Nb2Fe7 (space group Fmmm) / OFR2 (remark: doubtful: it includes the strain energy of another functional's geometry) / E_form -0.1 eV atom⁻¹
Sn5Se5S (space group Cm, No. 8) / r2SCAN / E_form -0.4 eV atom⁻¹
SnSSe (space group C2/m, No. 12) / BEEF-vdW (remark: doubtful: it includes the strain energy of another functional's geometry) / E_form -0.4 eV atom⁻¹
In4Al3Sb4As3 (space group Imm2) / HSE06 (remark: doubtful: it includes the strain energy of another functional's geometry) / E_form -0.3 eV atom⁻¹